amorphous Si:H at 10 at.% H concentration (cell composition H<sub>12</sub>Si<sub>108</sub>), reaction Si-Si + H2S → Si-SH + H-Si of one molecule with one Si-Si bond, at one 2.35 Å bond picked for a low transition state, with the attacked Si bonded to 4 Si, and the leaving Si to 4 Si at angles of 99°, 104° and 119° to the bond; transition-state theory on r2SCAN+rVV10 (remark: not checked against measurements; a learned potential made the glass; some cells of the glass have a lower form; may be several orders of magnitude too high; the highest of 2 saddles; no tunnelling or back reaction); log10 per-bond rate (s⁻¹, equilibrated with 1 bar of gas, 25 °C): -1.5